Simulation summary

Al(acac)(CH3)2 adsorbed on Ru(0001), acac: acetylacetonate
functional: rev-vdW-DF2
remark: a pose with a barely broken bond is lower; some starts fell apart, so it may be short-lived
r$_{max}$(Al–O), adsorbate-internal bonds: 1.84 Å
r$_{max}$(C–O), adsorbate-internal bonds: 1.44 Å